First-principles data

- α-quartz SiO₂(101̄0) terminated by vicinal silanols at 7.6 per nm², reaction O-H* + SiH3(NiPr2) → O-SiH3* + HNiPr2 (first ligand exchange), cell cross-section 1.31 nm² parallel to the surface: ωB97M-V//r²SCAN+rVV10 (remark: r2SCAN+rVV10 missed its lab check on barriers) Ea,fwd, largest local-minimum-to-saddle rise 0.17 eV, transition-state energy relative to the separated reactants -0.59 eV, ΔE‡_rev (adsorbed products) 0.47 eV, effective energy barrier including the desorption step (largest climb from any state to any later state) 0.39 eV
- amorphous In-Ga-Zn oxide (In:Ga:Zn = 3:2:1), O atom (bonded to 1 In and 2 Ga; 2.78 Å from the defect) at interstitial H (charge -1; as H on metal; nearest metals Ga at 1.5 Å, In at 2.3 Å, Ga at 3.4 Å, Ga at 3.7 Å and Zn at 3.8 Å): HSE06 on r²SCAN geometries (remark: such values missed their lab check; a learned potential made the glass; usually not the lowest form at this charge; includes a lasting rearrangement of the glass) ¹⁷O quadrupole coupling C_Q (eQV_zz/h) 4.39 MHz
- hexagonal niobium diboride (P6/mmm), vacancy-mediated migration of Na, occupying the Nb lattice site, associated with a missing Nb atom: PBEsol on r²SCAN geometries (remark: not checked against measurements; activation energies built on it missed their lab check) migration energy in the (001) plane 6.59 eV, upper bound on the barrier to 3D long-range migration, Em 9.01 eV, energy of the highest solute–vacancy exchange transition state above the lowest-energy solute–vacancy pair 3.17 eV
- amorphous In-Ga-Zn oxide (In:Ga:Zn = 1:4:1), O atom (bonded to 1 In and 2 Ga; 3.75 Å from the defect) at an O vacancy holding one H (charge -1; as H on metal; the missing O was bonded to 1 In, 1 Ga and 1 Zn; nearest metals Ga at 1.5 Å, In at 1.8 Å, Zn at 2.3 Å, In at 3.4 Å and Ga at 3.6 Å): r2SCAN meta-GGA (remark: such values missed their lab check; a learned potential made the glass; metals trap two of the electrons, and in HSE06 such forms are almost never as stable as charge +1) ¹⁷O quadrupole coupling C_Q (eQV_zz/h) 5.89 MHz, quadrupole asymmetry parameter η 0.56
- gallium zinc oxide (amorphous, 1 Ga per 1 Zn), O atom (bonded to 2 Ga and 2 Zn; 3.21 Å from the defect) at an O vacancy (charge 0; the missing O was bonded to 1 Ga and 3 Zn; nearest metals Zn at 1.6 Å, Zn at 1.6 Å, Zn at 1.9 Å, Ga at 2.2 Å and Ga at 3.2 Å): r2SCAN meta-GGA (remark: not checked against measurements; a learned potential made the glass; with the core hole its sign may differ) O 1s binding energy shift in the initial-state approximation, relative to the O mean in the pristine film 0.24 eV, O 1s binding energy shift without final-state effects, relative to the same atom in the absence of the defect -0.23 eV
- cubic GaAl₃P₄ (P4̄3m), Sb dopant on a Ga site (SbGa), ordered alloy: r2SCAN meta-GGA Bader charge of the Sb atom in charge state +2 0.88 e, Bader charge of the Sb atom in charge state +1 0.81 e, Bader charge of the Sb atom in charge state 0 0.75 e
- the intermediate in the aqueous oxidation of the Si-Si bond of SiHF2-SiH3 (a cluster model of silicon) by H2SO5, 3 further explicit waters, etchant at 1 mol/L, its parts already together, multistep oxidation; at this point: adduct: ωB97M-V/SMD//B3LYP-D4 Wiberg bond index of the Si–Si bond to the leaving group 0.90, intrinsic atomic orbital (IAO) charge on the Si center 1.32 e, IAO atomic charge on the departing Si atom 0.30 e, Si-O WBO (newly formed bond) 0.39
- adsorbate-free Ir(111), O atom (bonded to C and Ti) of intact adsorbed Ti(OMe)4, surface coverage 0.98 nm⁻²: r²SCAN ΔSCF on r²SCAN+rVV10 geometries (remark: not checked against measurements) core-level O 1s binding-energy shift (relative to O bonded to C and Ti in gaseous Ti(OMe)4, after adding the adsorbate-free surface's work function) -0.48 eV, initial-state part of the O 1s shift (relative to O bonded to C and Ti in gaseous Ti(OMe)4, after adding the adsorbate-free surface's work function) 1.56 eV, final-state (screening) part of the O 1s shift (relative to O bonded to C and Ti in gaseous Ti(OMe)4, after adding the adsorbate-free surface's work function) -2.04 eV
- the reaction WO2Cl2* + H* → WO2Cl* + HCl* on Si-terminated tetragonal WSi2(112) precovered with 7.2 H per nm², 1.24 nm² cell: rev-vdW-DF2 (remark: the layer rearranges into a higher form than its reference, and a lower one may exist) W-Cl bond length in the transition state (breaking bond) 3.29 Å, Cl-H bond length in the transition state (forming bond) 1.73 Å, abs(ν_imag) at the TS, rigid slab 866 cm^-1, net QTAIM charge on the adsorbate in the transition state -2.09 e, change in forward activation energy on including zero-point energy -0.13 eV
- wurtzite AlN with 8.33% Mg and 8.33% Hf on the cation sublattice, uniform switching path through layered-hexagonal, (0001) film, ε_biax = 0%, one quasirandom Al₄₀Mg₄Hf₄N₄₈ cell: DFT-LDA (remark: the same calculation in r2SCAN+rVV10 missed its lab check; real films switch at far lower fields) theoretical intrinsic coercivity from the steepest slope of the polarization-reversal path, forward 27.6 MV/cm, intrinsic Ec from the steepest slope of the path (backward) 26.9 MV/cm
- hexagonal tantalum mononitride (P6̄2m), mode I cleavage on (0001), ε modification, separation through one atomic layer whose atoms go partly to each side, leaving N outermost on one surface and both Ta and N on the other: r²SCAN+rVV10 on r²SCAN geometries (remark: not checked against measurements; r2SCAN probably overstates the clean faces' magnetism) Griffith work of fracture after relaxation in a 1×1 in-plane cell (both fracture surfaces together) 7.41 J m-2
- cuprite (dicopper oxide), H-Na pair (Hᵢ–Na_Cu), lowest-energy structure taken separately for each charge: HSE06 hybrid DFT (remark: not checked against measurements) relaxation volume in charge state 0 9.8 Å³
- inward hopping of N atoms at the Al-terminated (001) facet of θ-CuAl₂, initial state: most stable subsurface site down to 2.15 Å, final state: most stable site 2.15–5 Å deep, moving atom: the most weakly adsorbed of 7 N per cell (9.6 nm⁻²), others remain adsorbed: BEEF-vdW on rescaled rev-vdW-DF2 geometries (remark: not checked against measurements; the layer reconstructs the surface, and other reconstructions may be lower; a whole plane shifted sideways, so it may depend on the slab's size; metastable, as a structure with another adatom moved lies lower; the saddle leads to a state with another adatom moved; not the effective barrier, as the route passes a lower minimum that would trap the atom) ETS − EIS without zero-point energy 1.36 eV
- Ru substituting for Si at the coincidence interface of C54 TiSi2(001) with bcc Ta(110), one solute atom per 1.18 nm², matched at 6:15 surface cells, rotated by 10.7°, Ta strained by 1.6% and 0.2%, with a the shortest axis and c the longest: r2SCAN meta-GGA (remark: this method missed its lab check; an idealized interface, with no sites tried inside the Ta; the conductor would break within itself first) ΔW_sep per solute atom (Rice-Wang), solute on the Ta fracture surface, negative for embrittlement 1.06 eV, Δ(2γ_int), solute on the Ta fracture surface 0.14 J m-2
- orthorhombic titanium disilicide (Cmcm), P in an interstitial position (Pᵢ), non-ground-state site, P occupying an Si site and displacing that Si, CN 3 Si / 4 Ti, host Si off lattice sites, d = 0.38 Å to nearest ideal Si site: r2SCAN meta-GGA lowest of the three local vibrational mode energies of P (host atoms fixed) 28 meV, P LVM energy (middle of 3 modes, fixed host) 35 meV, highest of the three localised-mode energies of phosphorus (frozen host) 50 meV
- antimony tritelluride, Te primary knock-on atom (PKA), tetradymite-type (R-3m), 6-fold Sb coordination of the PKA, 140 atoms, 0 K, r2SCAN+rVV10 lattice constants, PKA launched ~3° from the bond vector to one neighbour, 3° from the nearest PKA→neighbour bond vector, polar angle 132° from c, passing 0.2 Å from the Sb atom 3.2 Å along its path, one run with E_PKA = 9.09 eV: r2SCAN meta-GGA (remark: not checked against measurements) total formation energy of the relaxed residual defects 1.10 eV